{"compound": "orthorhombic SrNbO3(010) grown on rock-salt MgO(100)", "method": "r2SCAN+rVV10", "remark": "this method failed a lab check: work of separation", "work of separation [J/m2]": 2.21}